Task: estimate the PBE0-D3(BJ)//ωB97X-D3(BJ) result for the gas-phase dissociative ionization e⁻ + AlCl(OH2) → Al(OH2)⁺ + Cl + 2 e⁻ (remark: not checked against measurements).
Answer: thermochemical reaction threshold ΔE(0 K) 10.26 eV

Task: estimate the HISS result for amorphous In-Ga-O (In:Ga = 2:1) containing one interstitial O2 molecule (remark: a learned potential made the glass; not checked against measurements, and a related check on crystals missed).
Answer: standard deviation among sites neighboring voids of the 0/-2 charge-state transition level 0.43 eV, standard deviation among sites neighboring voids of the 0/-1 charge-state transition level 0.55 eV and standard deviation among sites neighboring voids of the -1/-2 charge-state transition level 0.51 eV

Q: What does ωB97M-V//r2SCAN+rVV10 give for the reaction O-H* + SiMe3(NHSiMe3) → O-SiMe3* + SiMe3(NH2) (SiMe3(NHSiMe3) = hexamethyldisilazane) on amorphous SiO2 with a methylated surface, used as a model of SiOCH, having 2.8 Si-CH3 and 1.4 OH per square nanometer (supercell area of 1.45 nm²) (remark: not checked against measurements; one patch of a glass that a learned potential made; the slab may have a lower form)?
A: The ΔE, separated reactants → adsorbed products is -1.34 eV, the overall energy change of reaction from isolated reactants to isolated products is -0.84 eV and the ΔE_des (gaseous product) is 0.50 eV.

Q: What does transition-state theory on RPBE//r2SCAN+rVV10 give for the reaction Al (adatom) + Si (top layer) → Al (top layer) + Si (adatom) (an adatom's exchange into the top layer) on clean Si0.5Ge0.5(001)-2×1, strained to the lattice of Si (−2.0%) (2.36 nm² cell) (remark: not checked against measurements; one random arrangement of the alloy)?
A: The log10(k/s⁻¹) at 400 °C is 5.2, the log10(k/s⁻¹) at 600 °C is 7.0, the log10(k/s⁻¹) at 800 °C is 8.2 and the log10(k/s⁻¹) at 1000 °C is 9.0.

Task: estimate the r²SCAN result for an O atom (bonded to 2 In and 1 Zn; 3.35 Å from the defect) at interstitial H (charge -1; as H on metal; nearest metals In at 1.9 Å, In at 2.0 Å, In at 3.6 Å, In at 3.7 Å and In at 3.7 Å) in low-density non-crystalline InGaZnO4 (mass density 5.53 g/cm³) (remark: such values missed their lab check; a learned potential made the glass; usually not the lowest form at this charge).
Answer: ¹⁷O NMR quadrupolar coupling parameter C_Q 5.42 MHz and EFG asymmetry parameter η 0.19

Q: What does r²SCAN give for an O atom (bonded to 1 Ga and 3 Zn; 3.56 Å from the defect) at an O vacancy (charge +2; the missing O was bonded to 1 Ga and 3 Zn; nearest metals Zn at 1.8 Å, Zn at 2.3 Å, Zn at 2.3 Å, Ga at 2.3 Å and Ga at 3.2 Å) in amorphous indium gallium zinc oxide with an atomic ratio of In:Ga:Zn = 1:1:4 (remark: not checked against measurements; a learned potential made the glass; includes a lasting rearrangement of the glass; without the cell's charged background, about 0.2 eV higher per unit of positive charge; with the core hole its sign may differ)?
A: The initial-state O 1s core-level binding energy shift relative to the O average in the defect-free film is 0.15 eV and the initial-state O 1s core-level binding energy shift relative to the same atom in the defect-free structure is -0.13 eV.

Task: estimate the r2SCAN with HSE06 band edges result for a nickel interstitial in c-boron nitride (remark: a lower state may be missing).
Answer: ZPL of the conduction-band-to-defect transition (initial charge state +1) 3.77 eV, reorganization energy for electron capture by the q = +1 defect 1.19 eV, average phonon energy for electron capture in charge state +1 85 meV, S (Huang–Rhys, lower bound) for e⁻ capture at q = +1 14.1, classical energy barrier to non-radiative electron capture by the defect in charge state +1 1.39 eV and emission bandwidth at 300 K for electron capture by a center of charge +1 0.78 eV

Task: estimate the dielectric-dependent range-separated hybrid r2SCAN result for Br on S's site in free-standing monolayer 2H-WS2 (remark: a further charge may be stable).
Answer: equilibrium charge state at midgap 1 e, highest thermodynamically stable charge state 1 e and q_min (stable charge states) -1 e

Q: What does harmonic transition-state theory on optB88-vdW//rev-vdW-DF2 give for SiF2I* → SiFI* + F* on the Ni/Si-terminated NiSi(010) surface (lattice parameters b < a < c) (remark: the same calculation in rev-vdW-DF2 missed its lab check on barriers)?
A: The log10 of the forward rate constant in s⁻¹ at 200 °C is 8.1, the log10 of the forward rate constant in s⁻¹ at 300 °C is 8.9, the log10 of the forward rate constant in s⁻¹ at 400 °C is 9.5 and the log₁₀(k_−1/s⁻¹), reverse step, per site with θ = 1 for each reacting adsorbate, T = 300 °C is 3.9.

Task: estimate the DD-r2SCAN result for an iridium interstitial in monoclinic hafnium oxide (total magnetic moment 1 μB for q = +4 and 0 μB for q = +3) (remark: an unsure charge correction).
Answer: ΔQ in the one-dimensional configuration coordinate diagram (+4/+3) 1.85 amu^½ Å and largest shift in atomic position between the relaxed +4 and +3 charge states 0.07 Å

Task: estimate the r2SCAN+rVV10 result for H2O2 adsorbed on Cl-terminated Si(100)-(2×1) with one Cl per dimer atom (not dissociated, surface concentration 0.85E14 cm-2) (remark: at best metastable, as a reacted form is lower in r2SCAN+rVV10).
Answer: minimum H-bond length, adsorbate O-H···Cl (H···acceptor distance) 2.26 Å, maximum adsorption-induced O–H bond length change 0.013 Å and largest O-O bond length change upon adsorption -0.006 Å

Q: What does r²SCAN give for fluorine at the oxygen position neighboring nitrogen at the oxygen position in theta-alumina (most stable geometry for each charge state) (remark: the supercell may bias an open shell's anisotropy; not checked against measurements)?
A: The slope of defect formation energy vs. (001) biaxial tensile strain, charge state +1, Fermi level at VBM is -111 meV/% and the strain coefficient of the formation energy for uniaxial stress along [100], tension positive, charge state q = +1, EF = VBM is -18 meV/%.

Task: estimate the r2SCAN+rVV10 on r2SCAN geometries result for interstitial Rh in a-SiCN:H with 39 at.% H (charge: +1, configurational average over supercells) (remark: not checked against measurements; the glass is a bond-switching model; a lower path may be missing).
Answer: diffusion barrier for 10 Å of travel starting at the global-minimum site 2.65 eV

Task: estimate the DD-PBE0 on HSE06 geometries result for Fe on Ga's site next to a vacancy of Ga in wurtzite GaN in P63mc (charge -2, spin 3, about C1 symmetry, nucleus: Ga with 4 N at 1.92 to 1.96 Å, 5.54 Å from the atom with the most spin) (remark: the isotropic part lacks core polarization).
Answer: gallium-69 contact hyperfine constant -16.5 MHz and Ga-69 dipolar hyperfine constant A_dip (A∥ = A_iso + 2A_dip) -0.15 MHz

Task: estimate the ωB97M-V/C-PCM//B3LYP-D4 result for Ge–Si oxidation by HOCl(aq) in SiGe modeled as the Ge(SiH3)(OH)2-SiH3 cluster (with 3 extra water molecules treated explicitly, 1 mol L⁻¹ etchant, oxidation via a multistep mechanism) (remark: this method missed its lab check; in ωB97M-V/SMD it lies below a neighboring minimum, so is no barrier from that side).
Answer: G_rel of the 2nd TS (H transfer, 25 °C, reference: reactants at infinite separation) 38.1 kJ/mol

Q: What does dielectric-dependent r2SCAN hybrid on r2SCAN geometries give for the Shockley partial of 90° character in gallium phosphide in F-43m, cubic (Burgers vector 1/6⟨112⟩, line along ⟨110⟩, glide plane (111), core structure: glide set, with the single-period reconstruction, dipole array with cores 19 Å apart) (remark: the same calculation in HSE06 missed its lab check; the cell has little or no gap, so it may not be converged)?
A: The highest occupied electronic state of the two cores, referenced to the bulk valence band edge (bulk Eg = 2.35 eV) is 0.63 eV and the E_LUMO − E_VBM(bulk), lowest over both cores (bulk Eg = 2.35 eV) is 1.14 eV.

Q: What does transition-state theory with Eckart tunneling on ωB97M-V//ωB97X-D3(BJ) give for the vapor-phase ligand metathesis of MoO2Br2 with BCl3 giving MoO2BrCl and BBrCl2 (remark: not checked against measurements)?
A: The log10 k at 100 °C (high-pressure limit, k in cm³ molecule⁻¹ s⁻¹) is -22.0, the log10 k at 200 °C (high-pressure limit, k in cm³ molecule⁻¹ s⁻¹) is -20.5, the log10 k at 300 °C (high-pressure limit, k in cm³ molecule⁻¹ s⁻¹) is -19.5 and the log10 k at 400 °C (high-pressure limit, k in cm³ molecule⁻¹ s⁻¹) is -18.8.

Task: estimate the r2SCAN-D4/SMD//B3LYP-D4 with 12 explicit outer waters result for the reaction [Cr(H2O)6]³⁺ + C4H4O6²⁻ ⇌ [Cr(C4H4O6)(H2O)4]⁺ + 2 H2O in aqueous solution (ligand, in any protonation state: L-tartrate) (remark: the same calculation in ωB97M-V/SMD missed its lab check; the method's mean absolute error on like measurements is 1.9 log units).
Answer: log10 of the complex formation constant at 25 °C 10.0

Q: What does RPBE//rev-vdW-DF2 give for CH2CCH2/Mo(111) (remark: the same calculation in rev-vdW-DF2 missed its lab check)?
A: The adsorption energy (negative values indicate binding) is -1.70 eV and the ΔE_form (ref. CH4(g) and H2(g)) is 3.14 eV.

Task: estimate the r2SCAN on r2SCAN+rVV10 geometries result for a surface Ge atom (bonded to 3 Si, and to Al of the adsorbate; 0.3 Å below the adsorbate-free surface's top heavy atom) beside reacted AlMe3 (split into C2H6Al (on Ge and Si) and CH3 (on Si)) on clean p(2×2)-reconstructed Si0.5Ge0.5(100) surface with asymmetric dimers (areal coverage of 0.82 per square nanometer) (remark: one random arrangement of the alloy; other products may be lower).
Answer: ground-state Bader charge of Ge -0.78 e and Bader charge on core-ionised Ge, counting the hole's positive charge -1.20 e

Q: What does scalar-relativistic PBE0 give for an isolated Ar⁰–Co⁰ atom pair (lowest state found, impact parameter b = 0, vs. Ecm) (remark: not checked against measurements)?
A: The distance of closest approach at 1 eV is 2.070 Å, the distance of closest approach at 3 eV is 1.746 Å, the distance of closest approach at 10 eV is 1.442 Å, the distance of closest approach at 30 eV is 1.186 Å, the distance of closest approach at 100 eV is 0.901 Å and the distance of closest approach at 300 eV is 0.692 Å.

Task: estimate the r2SCAN on r2SCAN+rVV10 geometries result for the reaction Ti-O + H2O → Ti-OH + H-O of one molecule with one Ti-O bond in amorphous SrTiO3 (at one 1.83 Å bond picked as typical, with the attacked Ti bonded to 5 O, and the leaving O to 2 Ti and 2 Sr at angles of 90°, 94° and 129° to the bond) (remark: barely checked against measurements; a learned potential made the glass; other bonds change too; probably about 0.2 eV too low, to judge by coupled cluster on molecules; the search is unsure in glasses with a metal; includes the molecule's move from another atom, where it may react more easily; the attacked bond doesn't fully break).
Answer: transition-state energy above the molecule's lowest state beside the bond 0.98 eV

Task: estimate the RPBE result for an Ag monomer on Co(0001) (remark: the same calculation in r2SCAN+rVV10 missed its lab check on barriers).
Answer: adatom migration barrier for hopping in the most favorable direction 0.035 eV

Task: estimate the r2SCAN+rVV10//rev-vdW-DF2 result for solid Al(NMe3)2Cl3 (4 formula units per primitive unit cell of the Pnma molecular crystal) (remark: the same calculation in rev-vdW-DF2 missed its lab check on differences between like compounds).
Answer: static-lattice sublimation energy 102.2 kJ/mol and sublimation enthalpy at 298 K, estimated as the static lattice energy magnitude minus 2RT 97.2 kJ/mol

Task: estimate the r2SCAN+rVV10 result for C2H6 adsorbed on β-Si3N4(0001) with 6.0 OH and 6.0 NH per nm² (coverage 0.67 per nm², intact) (remark: the surface is metastable, as it has a lower form).
Answer: shortest intermolecular-type (nonbonded) H···H distance, adsorbed species to surface 2.25 Å, maximum adsorption-induced C–H bond length change 0.004 Å and largest C-C bond length change upon adsorption -0.001 Å

Task: estimate the transition-state theory on PBE0-D3(BJ) on r2SCAN+rVV10 geometries result for one triplet O2 molecule in a-SiC:H with 42 at.% H (modeled as Si40C44H60) (remark: not checked against measurements; the glass is a bond-switching model; the search can miss sites where the gas takes an electron or reacts; uncertain by an order of magnitude or more; a real film may be far more permeable; in some cells the gas is partly an ion, which semilocal DFT favours, or another electronic state may be lower).
Answer: common logarithm of the infinite-dilution permeability in mol m⁻¹ s⁻¹ Pa⁻¹ at T = 25 °C (median of 5 supercells) -44.4, common logarithm of the infinite-dilution permeability in mol m⁻¹ s⁻¹ Pa⁻¹ at T = 200 °C (median of 5 supercells) -33.7 and common logarithm of the infinite-dilution permeability in mol m⁻¹ s⁻¹ Pa⁻¹ at T = 400 °C (median of 5 supercells) -28.1

Task: estimate the HSE06 (relaxed in HSE06) result for F on O's site in amorphous In-Ga-Zn oxide (In:Ga:Zn = 2:1:3) (remark: a learned potential made the glass; not checked against measurements; some of its traps are shallow in r2SCAN, and may ionise in a larger cell).
Answer: SD of the (+1/-1) CTL over sites 0.34 eV

Q: What does r²SCAN give for Mo/Si-terminated A15 Mo3Si(100) roughened by a half-monolayer strip of its own atoms between two straight steps (step spacing ≈ 14.7 Å, surface cell area 143 Å²) (remark: not checked against measurements)?
A: The k∥-conserving fraction of electron reflection is 0.31 and the interband reflection probability of electrons is 0.59.

Q: What does r2SCAN+rVV10 give for the reaction Si-O + H2 → Si-H + H-O of one molecule with one Si-O bond in hydrogen-free a-SiOC containing 9 at.% carbon (Si42C10O64 cell) (in the pre-reactive complex for attack at Si in 4-fold O coordination, at a typical 1.61 Å bond to a leaving O that links 2 Si at an angle of 121°) (remark: the glass is a bond-switching model)?
A: The Si–O distance (attacked atom to leaving atom) is 1.61 Å, the internuclear distance r between the target silicon and the molecule's hydrogen atom that attacks it is 3.43 Å, the r(attacking H···transferred H) is 0.75 Å and the O(leaving)–H(transferred) distance is 3.18 Å.

Q: What does transition-state theory on optB88-vdW//r2SCAN+rVV10 give for the reaction O-H* + HfCp(OMe)3 → O-Hf(OMe)3* + CpH (HfCp(OMe)3 = (cyclopentadienyl)trimethoxohafnium) on Cu2O(100) with a bridging OH density of 5.6 nm⁻², as a model of the native oxide on Cu (cell footprint 1.43 nm², gas pressure set to 10 Pa) (remark: r2SCAN+rVV10 missed its lab check on sticking probabilities; with estimated vibrations)?
A: The log10(k/s⁻¹) from the adsorbed state at 250 °C is 6.6.

Q: What does GGA-PBEsol give for ZrO2 (polar orthorhombic Pca2₁) doped with Sc on 6.25% of the cation sublattice and charge-balanced by vacancies on 1.56% of O sites ((111)-oriented film at -3% biaxial strain, single Zr30Sc2O63 special quasirandom structure) (remark: not checked against measurements)?
A: The lattice constant a is 5.176 Å, the cell parameter b is 4.997 Å and the c-axis lattice constant is 5.046 Å.

Task: estimate the GGA-PBEsol result for TiO2 (structure type: anatase) ((100) film at +1% biaxial strain, space group Imma, the ideal anatase cell's axes) (remark: not checked against measurements).
Answer: a 3.737 Å, unit-cell edge length b 3.807 Å, c lattice parameter 9.648 Å and cell volume divided by the number of formula units 34.32 Å³